DFT results

## cubic Cu (copper) [Fm-3m], tungsten on a lattice site
r²SCAN + defect scattering theory results
residual resistivity per atomic percent in the dilute limit: 17.6 μΩ cm per at.%

## lone Ti ad-atom directly on TiC(100), with no layer in between
r²SCAN+rVV10 results
remark: this method missed its lab check on metal adatoms
E_ads (vs. isolated atom, negative = bound): -3.756 eV

## wurtzite gallium(III) nitride [P6_3mc], scandium substituting for gallium neighboring a gallium monovacancy, spin-polarized, total moment 2 μB at charge state -1 and 1 μB at charge state -2
r²SCAN results
remark: such energies were too low in their lab check
vertical luminescence energy for conduction-band electron capture, initial defect charge -1: 0.66 eV
vertical excitation energy from the defect level to the CBM, initial charge state -2: 1.43 eV
vertical emission energy for recombination of a valence band hole with the defect in charge state -2: 0.93 eV
vertical photoionization energy for hole emission from charge state -1: 1.70 eV

## iPrOH adsorbed on a free sheet of graphene, coverage 0.77 × 10¹⁴ cm⁻², molecular state
r²SCAN+rVV10 results
net atoms-in-molecules (Bader) charge on the adsorbate: 0.00 e
adsorbate-induced work-function shift, Δφ: -0.25 eV

## Ag–Hf pair (neutral atoms, isolated), spin treatment: unrestricted, state: lowest found
scalar-relativistic r²SCAN results
remark: spin-contaminated, so the true ground state's may differ
net number of unpaired spins at a separation of 2.4 Å: 1

## monoclinic P21/c phase of Hf0.5Zr0.5O2 with 6.25 cat.% Y, a compensating O-vacancy site fraction of 1.56% and an uncompensated one of 3.12%, unstressed, disorder represented by a single Hf15Zr15Y2O61 quasirandom cell
r²SCAN+rVV10 results
remark: an electronic state is unsure
average Bader charge of Y: 2.24 e
average Bader charge of Hf: 2.62 e
average Bader charge of Zr: 2.61 e
average Bader charge of O: -1.36 e

## low-density amorphous InGaZnO4 (5.24 g/cm³), In atom (bonded to 5 O; 3.38 Å from the defect) at interstitial H (charge +1; as a hydroxyl; nearest metals Zn at 2.5 Å, Zn at 2.5 Å, In at 2.8 Å, In at 2.8 Å and Ga at 2.9 Å)
r²SCAN results
remark: such values missed their lab check, which had only other elements; a learned potential made the glass; includes a lasting rearrangement of the glass; the sign means little, as η is near 1
C_Q(¹¹⁵In): -200 MHz
EFG tensor asymmetry: 0.93

## 2H-tungsten diselenide, carbon substituting for tungsten
G0W0 from r²SCAN + r²SCAN+rVV10 relaxation energies results
remark: not converged with the cell's size; not checked against measurements
(-1/0) defect level above the top of the valence band: 0.69 eV
(-2/-1) defect level above the top of the valence band: 1.13 eV

## CH2F2 adsorbed on bare cubic TaN(100), distorted, coverage 0.65 per nm², intact
r²SCAN+rVV10 results
remark: the thin slab distorts; the surface is metastable, as it has a lower form
length of the shortest adsorbate-to-surface F-Ta bond: 2.52 Å
maximum change in C–F bond length upon adsorption: 0.019 Å
maximum change in C–H bond length upon adsorption: -0.005 Å

## methylated silica glass (SiCOH) with three Si atoms for every two methyl groups (simulation cell Si27C18O45H54), reaction Si-CH3 + CH3OH → Si-OCH3 + CH4 of one molecule with one Si-CH3 bond, unreacted molecule beside one 1.83 Å bond chosen for a low-energy saddle point, where the attacked Si has 3 O and 1 C neighbours and the leaving C has 3 H and 1 Si, its other bonds lying at 111°, 111° and 111° to this one
r²SCAN+rVV10 results
remark: the glass is a bond-switching model
Si(attacked)–C(leaving) distance: 1.83 Å
internuclear distance r between the attacked silicon and the oxygen of the attacking molecule: 4.34 Å
distance d(O–H) between the molecule's O and the H being transferred: 0.97 Å
distance between the leaving C and the transferred H: 4.11 Å

## oxygen vacancy in amorphous In–Ga–Zn–O (In:Ga:Zn = 1:1:2), independent structural model 7 with 162 atoms
HSE06 results
remark: a learned potential made the glass; not checked against measurements; the RPA puts such levels lower in energy
thermodynamic (+2/0) level measured downwards from the conduction band minimum, with the site optimized separately for each charge state: -0.10 eV

## near-interface N vacancy with incorporated H in the Si3N4/Si(001) stack, Si side of interface 1, d = 0.1 Å
HSE06 results
remark: one site in one model
integrated spin density in charge state +2: 0.00 Bohr magnetons
nearest-neighbor distance of the H atom, to Si, charge state +2: 1.517 Å
IAO partial charge on H (charge state +2): -0.14 e

## HfO2:Pb (9.38 cat%) in the monoclinic P21/c phase with compensating V_O on 4.69% of sites, unstressed, disorder represented by a single Hf29Pb3O61 quasirandom cell
r²SCAN results
remark: not checked against measurements
energy above the polar orthorhombic phase (Pca2_1): -16.6 meV per formula unit

## tetragonal (P42/nmc) ZrO2 with Gd on 18.8% of the cation sites and compensating vacancies on 4.69% of the O sites, stress-free, one quasi-random Zr26Gd6O61 cell
r²SCAN+rVV10 results
remark: the tetragonal cell is distorted, and is tetragonal only on average; nearer to cubic than to tetragonal
density: 6.482 g/cc
effective polar phonon frequency: 235 cm⁻¹

## T-phase (P42/nmc) HfO2 (001) film with 2 layers of metal ions and vacuum on both sides, pristine surface, fixed symmetry, indexed using lattice parameters 3.6, 3.6 and 5.2 Å
one-shot HSE06 on r²SCAN+rVV10 orbitals and geometries results
remark: not checked against measurements; keeps its phase only while its symmetry is held
surface energy (mean of both faces): 1.22 J m⁻²
energy difference E − Em (m: bulk monoclinic P21/c phase): 1124.6 meV per cation

## amorphous InGaZnO_x (In/Ga/Zn molar ratio 3/1/1), H atom (of a hydroxyl; nearest O at 0.972 and 2.93 Å; its O has In at 2.27 Å (which has 6 O), In at 2.28 Å (6 O), In at 2.62 Å (6 O)) at interstitial H (charge +1; as a hydroxyl; nearest metals In at 2.6 Å, In at 2.6 Å, In at 3.0 Å, Ga at 3.2 Å and In at 3.8 Å)
LAK on r²SCAN geometries results
remark: such values missed their lab check, which had only other elements; a learned potential made the glass
²H quadrupolar coupling constant (C_Q): 0.291 MHz
EFG tensor asymmetry: 0.05

## antipolar orthorhombic (Pbca) HfO2 with Sc on 6.25% of the cation sites and compensating vacancies on 1.56% of the O sites, stress-free, one quasi-random Hf30Sc2O63 cell
r²SCAN+rVV10 results
volume per cation: 32.93 Å3

## Si(100)-(2×1) surface made up of H–Si–Si–OH dimers with all OH groups on one side of the row, band of the Hf-Cl stretch of Cl bonded to Hf (2 modes per cell) at the reacting site after the step O-H* + HfCl4 → O-HfCl3* + HCl, cell area 1.2 nm²
rev-vdW-DF2 results
remark: the product may have lower forms
mean bond length ⟨r⟩ of the stretching bonds: 2.353 Å

## polar orthorhombic (Pca2_1) ZrO2, Al on 6.25% of cation sites, Ga on 6.25% of cation sites, compensating O vacancies on 3.12% of O sites, stress-free, single Zr28Al2Ga2O62 special quasirandom structure, collective polarization reversal through the Pbcm intermediate with oxygen crossing the cation planes
r²SCAN+rVV10 results
remark: this method missed its lab check; the polar phase is strongly distorted; includes an atom's hop to another site; real films switch at far lower fields
homogeneous-switching coercive field from the path's steepest slope, forward: 19.3 MV/cm
intrinsic coercive field from the maximum slope of the switching path, backward: 11.8 MV/cm

## GeI3⁺ + Cl + 2e⁻ channel in electron ionization of gaseous GeClI3
r²SCAN-D4//ωB97X-D3(BJ) results
remark: not checked against measurements
thermochemical threshold Eth(0 K): 11.05 eV

## Si dangling bond with two N and one O back bonds near the Si(001)/Si2N2O interface, 3.5 Å into the amorphous Si2N2O from interface 1, total charge 0, reaction: Si• + H2 → Si-H + H
r²SCAN results
remark: one path at one site in one model; only H's modes are counted; not checked against measurements
ZPE correction to Ea,fwd with ordinary hydrogen (protium): -0.144 eV
ZPE(TS) − ZPE(initial state), D isotope: -0.102 eV
ΔZPE‡_rev (H): -0.057 eV
ZPVE correction to the reverse reaction barrier with D: -0.040 eV
ZPE correction to the reaction energy (H): -0.087 eV
zero-point energy contribution to ΔE of reaction, with deuterium: -0.061 eV

## reaction TiI4* + SiI3* → TiI3* + SiI4* on Si-terminated C49-TiSi2(021) (axes a < c < b)
rev-vdW-DF2 results
remark: this method puts whole depositions too far uphill; the surface itself rearranges; an adsorbate has partly split
reaction energy with each species adsorbed separately: 1.08 eV

## zinc-blende AlAs [F-43m], Si on Al's site next to interstitial H, in its lowest form at each charge
r²SCAN results
remark: the pair may not be bound; not checked against measurements
(0/+2) defect level above the top of the valence band: 0.30 eV
shift per unit pressure of the (+2/0) defect level measured from the valence band edge, ET − EV: -29 meV/GPa
d[EC − ε(+2/0)]/dP: 9 meV/GPa

## hydroxylated wurtzite ZnO(0001), with 5.6 bridging OH per nm², reaction O-H* + ZnEt2 → O-ZnEt* + C2H6 (first ligand exchange), 1.08 nm² cell
RPBE//r²SCAN+rVV10 results
remark: not checked against measurements; the polar slab has an unscreened field
precursor-state adsorption energy before reaction (negative = bound): 0.36 eV
energy change from the separated reactants to the separated products, at the energetically preferred site found: -0.88 eV
product-complex energy relative to the separated reactants (products adsorbed, not yet desorbed): -0.77 eV